## Ga3CuP2Se2 (space group P-4m2), holes
HSE06+SOC results
Seebeck coefficient S at T = 300 K and doping concentration 1e+18 cm⁻³: 492 μV K⁻¹
Seebeck coefficient S at T = 300 K and doping concentration 1e+19 cm⁻³: 305 μV K⁻¹
Seebeck coefficient S at T = 300 K and doping concentration 1e+20 cm⁻³: 154 μV K⁻¹
Seebeck coefficient S at T = 300 K and doping concentration 1e+21 cm⁻³: 57 μV K⁻¹

## Ba3V2O8 (space group R-3m), holes
HSE06+SOC results
Seebeck coefficient S at T = 300 K and doping concentration 1e+18 cm⁻³: 695 μV K⁻¹
Seebeck coefficient S at T = 300 K and doping concentration 1e+19 cm⁻³: 497 μV K⁻¹
Seebeck coefficient S at T = 300 K and doping concentration 1e+20 cm⁻³: 305 μV K⁻¹
Seebeck coefficient S at T = 300 K and doping concentration 1e+21 cm⁻³: 141 μV K⁻¹

## theta-tantalum(III) nitride (space group P-6m2), CB electrons
r²SCAN+SOC results
remark: The undoped crystal's own electrons and holes change the coefficient by 10 μV/K or more up to 10²⁰ per cm³ at 300 K, up to 10²⁰ at 600 K and up to 10²¹ at 900 K, and the second set's often at heavier doping and lower temperature too. Those values, of which some even have their sign reversed, hang on the overlap, and on giving electrons and holes the same relaxation time. r2SCAN can close a real gap. HSE06 gives these bands no gap
Seebeck coefficient S at T = 300 K and doping concentration 1e+18 cm⁻³: 15 μV K⁻¹
Seebeck coefficient S at T = 300 K and doping concentration 1e+19 cm⁻³: 8 μV K⁻¹
Seebeck coefficient S at T = 300 K and doping concentration 1e+20 cm⁻³: -47 μV K⁻¹
Seebeck coefficient S at T = 300 K and doping concentration 1e+21 cm⁻³: -37 μV K⁻¹

## TlH5P2O8 (space group C2/c), CB electrons
HSE06+SOC results
Seebeck coefficient S at T = 300 K and doping concentration 1e+18 cm⁻³: -611 μV K⁻¹
Seebeck coefficient S at T = 300 K and doping concentration 1e+19 cm⁻³: -414 μV K⁻¹
Seebeck coefficient S at T = 300 K and doping concentration 1e+20 cm⁻³: -231 μV K⁻¹
Seebeck coefficient S at T = 300 K and doping concentration 1e+21 cm⁻³: -92 μV K⁻¹

## Al2Si4O12 (space group P-1), CB electrons
HSE06+SOC results
remark: The electrons are so heavy that they may hop rather than move in bands, which the calculation assumes
Seebeck coefficient S at T = 300 K and doping concentration 1e+18 cm⁻³: -643 μV K⁻¹
Seebeck coefficient S at T = 300 K and doping concentration 1e+19 cm⁻³: -445 μV K⁻¹
Seebeck coefficient S at T = 300 K and doping concentration 1e+20 cm⁻³: -250 μV K⁻¹
Seebeck coefficient S at T = 300 K and doping concentration 1e+21 cm⁻³: -74 μV K⁻¹

## BiF3 (bismuth(III) fluoride) (space group Pnma), holes
HSE06+SOC results
Seebeck coefficient S at T = 300 K and doping concentration 1e+18 cm⁻³: 731 μV K⁻¹
Seebeck coefficient S at T = 300 K and doping concentration 1e+19 cm⁻³: 532 μV K⁻¹
Seebeck coefficient S at T = 300 K and doping concentration 1e+20 cm⁻³: 334 μV K⁻¹
Seebeck coefficient S at T = 300 K and doping concentration 1e+21 cm⁻³: 138 μV K⁻¹

## Ge2OF4 (space group Cc), holes
r²SCAN+SOC results
remark: The holes are so heavy that they may hop rather than move in bands, which the calculation assumes
Seebeck coefficient S at T = 300 K and doping concentration 1e+18 cm⁻³: 711 μV K⁻¹
Seebeck coefficient S at T = 300 K and doping concentration 1e+19 cm⁻³: 512 μV K⁻¹
Seebeck coefficient S at T = 300 K and doping concentration 1e+20 cm⁻³: 315 μV K⁻¹
Seebeck coefficient S at T = 300 K and doping concentration 1e+21 cm⁻³: 133 μV K⁻¹

## Y15LaO24 (space group C2), CB electrons
r²SCAN+SOC results
Seebeck coefficient S at T = 300 K and doping concentration 1e+18 cm⁻³: -424 μV K⁻¹
Seebeck coefficient S at T = 300 K and doping concentration 1e+19 cm⁻³: -232 μV K⁻¹
Seebeck coefficient S at T = 300 K and doping concentration 1e+20 cm⁻³: -80 μV K⁻¹
Seebeck coefficient S at T = 300 K and doping concentration 1e+21 cm⁻³: -4 μV K⁻¹

## ordered Mg0.125Cd0.875O (space group P3m1), CB electrons
HSE06+SOC results
Seebeck coefficient S at T = 300 K and doping concentration 1e+18 cm⁻³: -295 μV K⁻¹
Seebeck coefficient S at T = 300 K and doping concentration 1e+19 cm⁻³: -122 μV K⁻¹
Seebeck coefficient S at T = 300 K and doping concentration 1e+20 cm⁻³: -33 μV K⁻¹

## AlInS3 (space group Cmc21), holes
r²SCAN+SOC results
Seebeck coefficient S at T = 300 K and doping concentration 1e+18 cm⁻³: 677 μV K⁻¹
Seebeck coefficient S at T = 300 K and doping concentration 1e+19 cm⁻³: 479 μV K⁻¹
Seebeck coefficient S at T = 300 K and doping concentration 1e+20 cm⁻³: 283 μV K⁻¹
Seebeck coefficient S at T = 300 K and doping concentration 1e+21 cm⁻³: 103 μV K⁻¹

## CaNiO3 (space group P63mc), holes
r²SCAN+U+SOC results
Seebeck coefficient S at T = 300 K and doping concentration 1e+18 cm⁻³: 567 μV K⁻¹
Seebeck coefficient S at T = 300 K and doping concentration 1e+19 cm⁻³: 370 μV K⁻¹
Seebeck coefficient S at T = 300 K and doping concentration 1e+20 cm⁻³: 183 μV K⁻¹
Seebeck coefficient S at T = 300 K and doping concentration 1e+21 cm⁻³: 45 μV K⁻¹

## C16H14CdN6S4 (space group P-1), holes
HSE06+SOC results
remark: The holes are so heavy that they may hop rather than move in bands, which the calculation assumes
Seebeck coefficient S at T = 300 K and doping concentration 1e+18 cm⁻³: 715 μV K⁻¹
Seebeck coefficient S at T = 300 K and doping concentration 1e+19 cm⁻³: 517 μV K⁻¹
Seebeck coefficient S at T = 300 K and doping concentration 1e+20 cm⁻³: 320 μV K⁻¹
Seebeck coefficient S at T = 300 K and doping concentration 1e+21 cm⁻³: 135 μV K⁻¹

## Be8Na6O11 (space group P-1), CB electrons
r²SCAN+SOC results
Seebeck coefficient S at T = 300 K and doping concentration 1e+18 cm⁻³: -424 μV K⁻¹
Seebeck coefficient S at T = 300 K and doping concentration 1e+19 cm⁻³: -232 μV K⁻¹
Seebeck coefficient S at T = 300 K and doping concentration 1e+20 cm⁻³: -79 μV K⁻¹

## LuGaO3 (space group P63/mmc), holes
r²SCAN+SOC results
Seebeck coefficient S at T = 300 K and doping concentration 1e+18 cm⁻³: 601 μV K⁻¹
Seebeck coefficient S at T = 300 K and doping concentration 1e+19 cm⁻³: 404 μV K⁻¹
Seebeck coefficient S at T = 300 K and doping concentration 1e+20 cm⁻³: 214 μV K⁻¹
Seebeck coefficient S at T = 300 K and doping concentration 1e+21 cm⁻³: 66 μV K⁻¹

## CaWO4 (space group I41/a), holes
r²SCAN+SOC results
Seebeck coefficient S at T = 300 K and doping concentration 1e+18 cm⁻³: 699 μV K⁻¹
Seebeck coefficient S at T = 300 K and doping concentration 1e+19 cm⁻³: 502 μV K⁻¹
Seebeck coefficient S at T = 300 K and doping concentration 1e+20 cm⁻³: 312 μV K⁻¹
Seebeck coefficient S at T = 300 K and doping concentration 1e+21 cm⁻³: 159 μV K⁻¹

## GaInZnTe2Se2 (space group P1), holes
r²SCAN+SOC results
Seebeck coefficient S at T = 300 K and doping concentration 1e+18 cm⁻³: 453 μV K⁻¹
Seebeck coefficient S at T = 300 K and doping concentration 1e+19 cm⁻³: 266 μV K⁻¹
Seebeck coefficient S at T = 300 K and doping concentration 1e+20 cm⁻³: 127 μV K⁻¹
Seebeck coefficient S at T = 300 K and doping concentration 1e+21 cm⁻³: 51 μV K⁻¹